Simulation summary

r2SCAN+rVV10 predicts that a substitutionally disordered alloy of Ge$_x$Sn$_{1-x}$Se (x = 0.104) (Pnma, no. 62) has a ΔH$_f$ of -0.45 eV atom⁻¹. r²SCAN gives TiHf$_4$N$_4$ (I4/m, no. 87) a ΔH$_f$ of -1.71 eV atom⁻¹. r²SCAN predicts that a substitutionally disordered alloy of CaAg$_x$Pt$_{1-x}$Sb (x = 0.25) (Pnma, no. 62) has a ΔH$_f$ of -0.98 eV atom⁻¹. r2SCAN+U predicts that Zn$_2$VO$_9$P$_2$ (I4cm, no. 108) has a ΔH$_f$ of -2.32 eV atom⁻¹. r2SCAN+rVV10 gives a random alloy of Cd0.75Sn0.25Se (P63mc) (remark: The cell didn't keep the structure that is given, since its atoms moved up to 1.1 Å from their sites, so its values are those of a distorted form) a ΔH$_f$ of -0.59 eV atom⁻¹. r²SCAN predicts that a random alloy of Sr3Al2SnSi (Immm) has a ΔH$_f$ of -0.54 eV atom⁻¹. r2SCAN+U predicts that a random alloy of LuV0.25Fe0.75O3 (Pnma) has a ΔH$_f$ of -2.94 eV atom⁻¹. r²SCAN predicts that Sc2(SeO3)(SeO4)(TeO3) (P21/c) has a ΔH$_f$ of -1.89 eV atom⁻¹. r2SCAN+U+rVV10 predicts that Tl2NiI4Br2 (C2/m) has a ΔH$_f$ of -0.47 eV atom⁻¹. r2SCAN+rVV10 gives a substitutionally disordered alloy of Cd$_x$Ge$_{1-x}$Se (x = 0.932) (P6$_3$mc, no. 186) a ΔH$_f$ of -0.66 eV atom⁻¹. r2SCAN+rVV10 predicts that a substitutionally disordered alloy of Pb$_x$Mg$_{1-x}$S (x = 0.636) (Fm$\bar{3}$m, no. 225) has a ΔH$_f$ of -0.97 eV atom⁻¹. r²SCAN gives a substitutionally disordered alloy of Ti$_x$V$_{1-x}$Al$_3$ (x = 0.75) (I4/mmm, no. 139) a ΔH$_f$ of -0.40 eV atom⁻¹. r2SCAN+U predicts that MnNiY$_2$O$_6$ (P2$_1$/c, no. 14) has a ΔH$_f$ of -2.87 eV atom⁻¹. r²SCAN gives a random alloy of MnCoSi0.5Ge0.5 (Pnma) a ΔH$_f$ of -0.34 eV atom⁻¹. r²SCAN predicts that a substitutionally disordered alloy of MgSi$_x$Ge$_{1-x}$P$_2$ (x = 0.125) (I$\bar{4}$2d, no. 122) has a ΔH$_f$ of -0.42 eV atom⁻¹. r2SCAN+rVV10 predicts that PtSr$_4$ (Cmce, no. 64) has a ΔH$_f$ of -0.43 eV atom⁻¹. r²SCAN gives a substitutionally disordered alloy of YPd$_x$Ni$_{1-x}$Al (x = 0.762) (P$\bar{6}$2m, no. 189) a ΔH$_f$ of -0.83 eV atom⁻¹. r²SCAN predicts that tetragonal Mo$_3$Gd$_2$O$_{12}$ has a ΔH$_f$ of -2.69 eV atom⁻¹. r²SCAN predicts that a random alloy of Mg0.754Sn0.246O (Fm-3m) (remark: The cell didn't keep the structure that is given, since its atoms moved up to 1.7 Å from their sites and it was strained by 6%, so its values are those of a distorted form) has a ΔH$_f$ of -2.33 eV atom⁻¹. r²SCAN gives a substitutionally disordered alloy of Co$_x$Fe$_{1-x}$B (x = 0.25) (Pnma, no. 62) a ΔH$_f$ of -0.23 eV atom⁻¹. r²SCAN gives Cu$_2$CaO$_4$ (I4$_1$/a, no. 88) a ΔH$_f$ of -1.50 eV atom⁻¹. r²SCAN gives a substitutionally disordered alloy of Sc$_x$In$_{1-x}$NbO$_4$ (x = 0.65) (P2/c, no. 13) a ΔH$_f$ of -3.06 eV atom⁻¹. r²SCAN predicts that WSr$_2$O$_5$ (Pnma, no. 62) has a ΔH$_f$ of -2.96 eV atom⁻¹. r2SCAN+U+rVV10 predicts that CoSr$_2$O$_2$Br$_2$ (I4/mmm, no. 139) has a ΔH$_f$ of -2.33 eV atom⁻¹.